Formula & Space group & Method & Isotropic aggregate V$_S$ [km s⁻¹] & Debye temperature (elastic) [K] \\
\hline
Ba$_4$C$_4$BrCl & No. 5 & MACE-MPA-0 (machine-learned potential) & 1.799 & 199.2 \\